Calculated properties

With optB88-vdW on rev-vdW-DF2 geometries, we obtain for an ordered monolayer of the carboxylic acid C7H6O2 (R-COOH → RCOO* + ½ H2, R = phenyl) on unmodified copper (111) (3.64 molecules/nm², 1 per cell) (remark: not checked against measurements) a reaction energy per molecule (from the uncoated surface and the gas, negative if favourable) of -1.09 eV.